{"compound": "monoclinic Ag7In3", "space_group": "C2/m, #12", "method": "SevenNet-0 (machine-learned potential)", "enthalpy of formation [eV/atom]": -0.05}
{"compound": "orthorhombic TaVW6", "space_group": "Cmmm, #65", "method": "PBEsol", "enthalpy of formation [eV/atom]": -0.08}
{"compound": "tetragonal SrMg2Ag4", "space_group": "I4/mmm, #139", "method": "r2SCAN+D3(BJ)", "remark": "doubtful: it includes the strain energy of another functional's geometry", "enthalpy of formation [eV/atom]": -0.22}
{"compound": "orthorhombic Fe3Pd", "space_group": "Immm, #71", "method": "mBEEF", "remark": "doubtful: it includes the strain energy of another functional's geometry", "enthalpy of formation [eV/atom]": -0.08}
{"compound": "Rb8AgAuBr6", "space_group": "Immm", "method": "r2SCAN+rVV10", "remark": "doubtful: it includes the strain energy of another functional's geometry", "enthalpy of formation [eV/atom]": -1.58}
{"compound": "V4AuAlSi2", "space_group": "P-6m2", "method": "OFR2", "enthalpy of formation [eV/atom]": 0.12}
{"compound": "cubic CoCu7", "space_group": "Fm-3m, #225", "method": "rVV10", "remark": "not the ground state", "enthalpy of formation [eV/atom]": 0.08}
{"compound": "rhombohedral Cd5Be2Se2Te5", "space_group": "R3m, #160", "method": "SevenNet-l3i5+D3(BJ) (machine-learned potential)", "enthalpy of formation [eV/atom]": -0.33}
{"compound": "monoclinic LuHOSe", "space_group": "P21/m, #11", "method": "SevenNet-0 (machine-learned potential)", "enthalpy of formation [eV/atom]": -2.01}
{"compound": "hexagonal Cu6BiSn", "space_group": "P-6m2, #187", "method": "GAM", "enthalpy of formation [eV/atom]": 0.01}
{"compound": "tetragonal MgTl2Se4", "space_group": "P-42m, #111", "method": "LDA", "remark": "doubtful: it includes the strain energy of another functional's geometry", "enthalpy of formation [eV/atom]": -0.42}
{"compound": "Pb3SnSe2Te2", "space_group": "P4/mmm", "method": "MS1", "enthalpy of formation [eV/atom]": -0.38}